DFT results

When initially bare bixbyite In2O3(111), after replacing 5.1 O per nm² by S (1.78 nm² cell) is calculated with r2SCAN+rVV10, the modification-induced vacuum level shift, measured against the potential deep inside the slab is 0.81 eV.
When the initial uptake of HfCl4 after the inhibitor (dimethylamino)trimethylsilane (100 Pa; a full layer wherever it stays) on bare Cu(111) vs. the (0001) face of β-Si$_3$N$_4$ with 6.0 OH and 6.0 NH per nm² (precursor at 10 Pa) is calculated with transition-state theory on r2SCAN+rVV10 (no better than guessing on published processes) (remark: this method missed its lab check on sticking probabilities; first steps on ideal surfaces, not a film's selectivity; the limits are for a further step that takes 1 s or no time; the slab has a lower form; this approach missed its lab check on selectivity; uptake on hydroxylated Si3N4 is rough), the lower limit of lg of the ratio of uptake rates, Cu(111) over hydroxylated Si$_3$N$_4$, at 150 °C is 12.3, the lower limit of lg of the ratio of uptake rates, Cu(111) over hydroxylated Si$_3$N$_4$, at 250 °C is 7.8, the lower limit of lg of the ratio of uptake rates, Cu(111) over hydroxylated Si$_3$N$_4$, at 350 °C is 4.8, the upper limit of log10 of the uptake rate on Cu(111) over that on hydroxylated Si$_3$N$_4$ at 150 °C is 15.3, the upper limit of log10 of the uptake rate on Cu(111) over that on hydroxylated Si$_3$N$_4$ at 250 °C is 13.3 and the upper limit of log10 of the uptake rate on Cu(111) over that on hydroxylated Si$_3$N$_4$ at 350 °C is 12.0.
We ran transition-state theory on optB88-vdW//r2SCAN+rVV10 on the reaction Mo(cht)(CO)3 → Mo(cht)(CO)2* + CO (Mo(cht)(CO)3 = tricarbonyl(cycloheptatriene)molybdenum) at a full inhibitor layer of acetic acid (bound by AcOH + OH* → C2H3O2* + H2O; 3.4 per nm²), less one molecule per cell, on non-crystalline SiO$_2$ with 4.1 surface OH groups per square nanometer (1.45 nm² cell, gas at 10 Pa) (remark: not checked against measurements; from a constrained structure, not a true saddle; one patch of a glass that a learned potential made; the slab has a lower form; with estimated vibrations) and found that its log10(r$_{net}$ / s⁻¹) per site at 150 °C, competing reactions neglected is -16.3, its log10(r$_{net}$ / s⁻¹) per site at 250 °C, competing reactions neglected is -13.4 and its log10(r$_{net}$ / s⁻¹) per site at 350 °C, competing reactions neglected is -11.4.
When an O atom (bonded to 2 In, 1 Ga and 1 Zn; 3.55 Å from the defect) at interstitial H (charge +1; as a hydroxyl; nearest metals Zn at 2.5 Å, Zn at 2.5 Å, In at 2.7 Å, Ga at 3.0 Å and Ga at 3.0 Å) in a-InGaZnO$_4$ (cooling rate 270 K/ps) is calculated with LAK on r2SCAN geometries (remark: such values missed their lab check; a learned potential made the glass), the oxygen-17 quadrupolar coupling C_Q is 5.15 MHz.
When the gas-phase reaction [InPh3]2 → 2 InPh3 is calculated with r2SCAN-D4//PBE0-D3(BJ) (remark: not checked against measurements), the 298 K dissociation enthalpy is 92.7 kJ mol⁻¹.
We ran PBEsol + Boltzmann transport with a constant mean free path on Heusler MgNi$_2$Sn (r2SCAN structure) (remark: not checked against measurements) and found that its Δρ$_⊥$/ρ$_0$ (orbital, averaged over three axes, Bλ = 100 T·nm) is 0.78 %, its Δρ$_⊥$/ρ$_0$ (orbital, averaged over three axes, Bλ = 1000 T·nm) is 19 %, its orbital LMR at B × MFP = 100 T nm (mean of three axes) is 0.16 % and its orbital LMR at B × MFP = 1000 T nm (mean of three axes) is 6.3 %.
When Ge-O bond cleavage in GeH$_3$-OH by HF in aqueous solution (3 further explicit waters, etchant at 1 mol/L, associative path) is calculated with LC-ωPBE-D3(BJ)/SMD//B3LYP-D4 (remark: this method missed its lab check), the Gibbs free energy of activation ΔG‡ at 25 °C for the greatest climb from the reactants or any previously reached minimum is 64.7 kJ mol⁻¹ and the base-10 logarithm of the per-bond Eyring rate in s⁻¹ at 25 °C and an etchant concentration of 1 mol L⁻¹ is 1.5.
When a free-standing (0001) film of 6 cation layers cut from wurtzite (P63mc) AlN (2×2 cell, with 2 × (OH⁻ added on the positive face and H⁺ added on the negative face) per 33 Å² cell) is calculated with r2SCAN+rVV10 (remark: not checked against measurements), the ⟨q$_{Bader}$⟩ of cations in cation layer 1 (numbered from the surface that P points to) is 2.41 e, the ⟨q$_{Bader}$⟩ of cations in cation layer 2 (numbered from the surface that P points to) is 2.42 e, the ⟨q$_{Bader}$⟩ of cations in cation layer 3 (numbered from the surface that P points to) is 2.42 e, the ⟨q$_{Bader}$⟩ of cations in cation layer 4 (numbered from the surface that P points to) is 2.42 e, the ⟨q$_{Bader}$⟩ of cations in cation layer 5 (numbered from the surface that P points to) is 2.42 e and the ⟨q$_{Bader}$⟩ of cations in cation layer 6 (numbered from the surface that P points to) is 2.42 e.
We ran ωB97M-V//ωB97X-D3(BJ) on the gas-phase dissociative electron attachment e⁻ + Rh(EtCp)(CO)2 → Rh(EtCp)(CO)⁻ + CO (remark: not checked against measurements) and found that its 0 K thermochemical limit for the reaction is 0.71 eV.
When the gas-phase dissociation HfMe(NMe2)2⁺ → Hf(NMe2)2 + CH3⁺ is calculated with ωB97M-V//ωB97X-D3(BJ) (remark: not checked against measurements), the dissociation energy D_0 is 7.10 eV.
We ran LAK on r2SCAN geometries on a Ga atom (bonded to 6 O at 1.93 to 2.22 Å) in a-Ga$_2$O$_3$ (defect-free, quenched sample 3) (remark: such values missed their lab check; a learned potential made the glass) and found that its ⁷¹Ga quadrupolar coupling constant C_Q is -16.3 MHz.
We ran r2SCAN-D4//ωB97X-D3(BJ) on the gas-phase dissociative ionization e⁻ + Hf(OtBu)4 → Hf(OtBu)3⁺ + OtBu + 2 e⁻ (remark: not checked against measurements) and found that its 0 K thermochemical limit for the reaction is 10.63 eV.